First-principles data

Formula; Space group; Method; Result
YSmRb₂Te₄; P2/m, No. 10; r2SCAN+rVV10; formation energy -1.66 eV/atom
Ca₃Tl₄F₁₀; I4/mmm, No. 139; r2SCAN shifted to the HSE06 gap; "refractive index at long wavelengths 1.72; electronic permittivity 2.98; refractive index at 589 nm 1.76; birefringence at long wavelengths 0.005; birefringence at 589 nm 0.004; Abbe number 32"